- Mg2AsI (R-3m): r2SCAN+rVV10, averaged at 300 K avg. m_h* 0.675 mₑ
- SnZrO4 (Pmn2_1): r2SCAN+rVV10, averaged at 300 K avg. m_h* 1.80 mₑ
- ZnNa2GeO4 (Pc): r2SCAN, averaged at 300 K avg. m_h* 7.83 mₑ
- Ba2Si (Pnma): a calculation of effective masses (r2SCAN on HSE06's structure, without spin-orbit coupling) avg. m_h* 0.47 mₑ, electron effective mass for density of states calculations 0.33 mₑ, minimum directional electron effective mass 0.23 mₑ, m*_e along the heaviest axis 0.72 mₑ, vertical energy gap from the conduction band edge to the next band up 0.69 eV, m*_DOS,h 0.68 mₑ
- WCaN2 (P6_3/mmc): r2SCAN, averaged at 300 K avg. m_h* 0.23 mₑ
- SrGe2B2O8 (Pnma): r2SCAN, averaged at 300 K avg. m_h* 19.12 mₑ
- cubic spinel In2ZnS4: r2SCAN+rVV10, averaged at 300 K avg. m_h* 1.53 mₑ
- titanite-type CaGe2O5 (C2/c): r2SCAN, averaged at 300 K avg. m_h* 3.25 mₑ
- MoWSe4 (P-6m2): r2SCAN+D4, averaged at 300 K avg. m_h* 0.93 mₑ
- In5Te6Cl3 (Pm): r2SCAN+rVV10, averaged at 300 K avg. m_h* 0.95 mₑ
- SnTiBa2O6 (Fm-3m): r2SCAN, averaged at 300 K avg. m_h* 1.905 mₑ
- sulvanite NbCu3S4: r2SCAN, averaged at 300 K avg. m_h* 0.98 mₑ
- GeI2 (P6_3/mmc): r2SCAN+D4, averaged at 300 K avg. m_h* 1.07 mₑ
- SnSr3S4 (Pm-3m): r2SCAN+rVV10, averaged at 300 K avg. m_h* 0.08 mₑ
- Mn4SeS3 (P4/mmm): r2SCAN+rVV10, averaged at 300 K avg. m_h* 0.39 mₑ
- KZnSb (P63/mmc): r2SCAN+rVV10, averaged at 300 K avg. m_h* 0.34 mₑ
- La2GeI2 (R-3m): r2SCAN+D4, averaged at 300 K avg. m_h* 1.31 mₑ
- ZnSnGeO5 (C2/c): a calculation of effective masses (r2SCAN on HSE06's structure, without spin-orbit coupling) avg. m_h* 2.39 mₑ, electron effective mass for density of states calculations 0.29 mₑ, minimum directional electron effective mass 0.28 mₑ, m*_e along the heaviest axis 0.30 mₑ, vertical energy gap from the conduction band edge to the next band up 3.78 eV, m*_DOS,h 3.31 mₑ
- VSr2N3 (C2/c): r2SCAN, averaged at 300 K avg. m_h* 1.52 mₑ
- TiCrLiS4 (P2/m): r2SCAN+rVV10, averaged at 300 K avg. m_h* 0.56 mₑ
- Na2AgAs (Cmcm): a calculation of effective masses (r2SCAN on HSE06's structure, without spin-orbit coupling) avg. m_h* 0.71 mₑ, electron effective mass for density of states calculations 0.70 mₑ, minimum directional electron effective mass 0.13 mₑ, m*_e along the heaviest axis 1.00 mₑ, vertical energy gap from the conduction band edge to the next band up 0.20 eV, m*_DOS,h 0.73 mₑ
- SnSr2GeO6 (I4/m): r2SCAN, averaged at 300 K avg. m_h* 1.71 mₑ
- ZnNH (Pca2_1): r2SCAN, averaged at 300 K avg. m_h* 0.61 mₑ
- SnRbIBr2 (P4/mbm): r2SCAN+rVV10, averaged at 300 K avg. m_h* 0.10 mₑ